Bi3LiS5 [P-1] / r2SCAN+rVV10 / lowest optic-mode frequency ω_opt,min 39 cm^-1 / highest Γ-point phonon frequency including LO–TO splitting 292 cm^-1
Sr2ThSi2O8 [R-3m] / r2SCAN+rVV10 / lowest optic-mode frequency ω_opt,min -91 cm^-1 / highest Γ-point phonon frequency including LO–TO splitting 1055 cm^-1